| crystal | theory | remark | result |
|---|---|---|---|
| RbErO2 (10-14) (R-3m) with a Ta5Si3 (110) (I4/mcm) overlayer | r²SCAN+rVV10 | this method failed a lab check: work of separation | work of separation 1.52 J/m² |
| InOBr/In2Se3-tet van der Waals heterostructure | r²SCAN+rVV10 with HSE06 band edges | this method failed a lab check: barrier for holes | hole barrier from the lower sheet into the upper 2.45 eV |
| Al2O3 (01-12) (R-3c) with a ScNbO4 (010) (P2/c) overlayer | r²SCAN+rVV10 with HSE06 band edges | - | valence offset (film less substrate) -0.464 eV; conduction offset (film less substrate) -3.52 eV |
| Sn2S3 (001) (Pnma) with a Ti (10-10) (P63/mmc) overlayer | r²SCAN+rVV10 | - | shortest distance across 2.34 Å; interface dipole -0.598 eV |
| GeTe (110) (Fm-3m) with an Al2Ge2O7 (11-1) (C2/c) overlayer | r²SCAN+rVV10 with HSE06 band edges | - | valence offset (film less substrate) -4.83 eV; conduction offset (film less substrate) 0.547 eV |
| ZnS (110) (F-43m) with a BaAu2P4 (001) (Fddd) overlayer | r²SCAN+rVV10 with HSE06 band edges | - | valence offset (film less substrate) 1.14 eV; conduction offset (film less substrate) -1.50 eV |
| MgSe2 (110) (Pa-3) with a NbIr (100) (P4/mmm) overlayer | r²SCAN+rVV10 | - | shortest distance across 2.56 Å; interface dipole -0.682 eV |
| WC (10-10) (P-6m2) with a TaC (100) (Fm-3m) overlayer | r²SCAN+rVV10 | - | work of separation 2.76 J/m²; shortest distance across 1.54 Å; contact potential -1.72 eV |
| P-6m2 WC(10-10) on Pnma LaYO3(001), fit 3 | r²SCAN+rVV10 | this method failed a lab check: work of separation | work of separation 1.85 J/m² |
| junction between ZnxCd1−xSe (x = 0.5) and Hg0.25Zn0.25Cd0.0625Mg0.4375Se, coherently strained to (001)-oriented InP | HSE06 + SOC | - | electron barrier from the first layer into the second 0.00826 eV; hole barrier from the first layer into the second 0.120 eV; calculated first layer's gap 1.75 eV; calculated second layer's gap 1.88 eV |
| Sb2Te3 (0001) (R-3m) with a Nb2AlC (0001) (P63/mmc) overlayer | r²SCAN+rVV10 | this method failed a lab check: work of separation | work of separation 1.95 J/m² |
| PtIn2 (111) (Fm-3m) with a CoGa3 (111) (P42/mnm) overlayer | r²SCAN+rVV10 | - | work of separation 1.82 J/m²; shortest distance across 2.55 Å; contact potential 0.387 eV |
| BaTiO3 (100) (P4mm) with a Cu2O (110) (Pn-3m) overlayer | r²SCAN+rVV10 | - | work of separation 1.68 J/m²; shortest distance across 1.87 Å; interface dipole -0.278 eV |
| Cd (0001) (P63/mmc) with a Li (111) (Im-3m) overlayer | r²SCAN+rVV10 | - | work of separation 1.28 J/m²; shortest distance across 2.71 Å; contact potential -0.939 eV |
| LiCl (100) (Fm-3m) with a Cs2PtCl6 (100) (Fm-3m) overlayer | r²SCAN+rVV10 with HSE06 band edges | - | valence offset (film less substrate) 1.12 eV; conduction offset (film less substrate) -3.62 eV |
| CdZnTe2 (001) (P-4m2) [zincblende (100)] with a Pt (100) (Fm-3m) overlayer | r²SCAN+rVV10 | this method failed a lab check: work of separation | work of separation 2.10 J/m² |
| Ca2Si (011) (Pnma) with a Cu (100) (Fm-3m) overlayer, fit 3 | r²SCAN+rVV10 | - | shortest distance across 2.43 Å; interface dipole 2.49 eV |
| P4/nmm Ta2Se(001) on P63mc ZnO(10-10) | r²SCAN+rVV10 | this method failed a lab check: work of separation | work of separation 0.562 J/m² |
| film of Al (110) (Fm-3m) on Ag2GeS3 (100) (Cmc21) | r²SCAN+rVV10 with HSE06 band edges | this method failed a lab check: a barrier's change between two metals on one substrate | electron barrier 0.375 eV; hole barrier 1.25 eV |
| InSe (0001) (R3m) with a BaSiF6 (11-20) (R-3m) overlayer | r²SCAN+rVV10 with HSE06 band edges | - | valence offset (film less substrate) -4.64 eV; conduction offset (film less substrate) 4.55 eV |
| PbO/SnS van der Waals heterostructure | HSE06 with r²SCAN's spin-orbit shift | - | calculated lower sheet's gap 2.13 eV; calculated upper sheet's gap 3.56 eV |
| film of Al (100) (Fm-3m) on Bi12SiO20 (110) (I23), fit 2 | r²SCAN+rVV10 with HSE06 band edges | this method failed a lab check: a barrier's change between two metals on one substrate | electron barrier 0.955 eV; hole barrier 2.41 eV |
| HfTe2 (0001) (P-3m1) with an Ag2F (10-10) (P-3m1) overlayer | r²SCAN+rVV10 | - | work of separation 0.663 J/m²; shortest distance across 2.73 Å; contact potential 0.211 eV |
| AgScO2 (0001) (R-3m) with a Ni (111) (Fm-3m) overlayer | r²SCAN+rVV10 | this method failed a lab check: work of separation | work of separation 1.94 J/m² |
| ZnSiN2 (010) (Pna21) with a Ta (100) (Im-3m) overlayer | r²SCAN+rVV10 | this method failed a lab check: work of separation | work of separation 3.13 J/m² |
| R3m MoS2(0001) on F-43m InP(111)B | r²SCAN+rVV10 | - | work of separation 0.346 J/m²; shortest distance across 2.63 Å; interface dipole -0.244 eV |
| GaAs (110) (F-43m) with a TiIr3 (110) (Pm-3m) overlayer | r²SCAN+rVV10 | - | shortest distance across 2.30 Å; interface dipole 0.175 eV |
| P6/mmm YB2(10-11) on P-4m2 AlInAs2(112) [zincblende (110)] | r²SCAN+rVV10 with HSE06 band edges | this method failed a lab check: a barrier's change between two metals on one substrate | electron barrier 0.607 eV; hole barrier 0.791 eV |
| 1L InSe contacted by NbC (100) | r²SCAN+rVV10 | - | unrelaxed work of separation 0.512 J/m²; spacing 3.09 Å; work function of the contact 3.66 eV; change of vacuum level on adding the sheet 0.466 eV |
| AlGaAs2 (100) (P-4m2) [zincblende (110)] with a LaS (100) (Fm-3m) overlayer | r²SCAN+rVV10 | this method failed a lab check: work of separation | work of separation 1.16 J/m² |
| R-3m KPrS2(10-14) on F-43m ZnTe(100) | r²SCAN+rVV10 | - | work of separation 0.653 J/m²; shortest distance across 2.34 Å; interface dipole -1.45 eV |
| InOBr/TiNBr van der Waals heterostructure | r²SCAN+rVV10 | - | binding energy 9.66 meV/Å²; spacing 3.41 Å; interface dipole -0.00309 eV |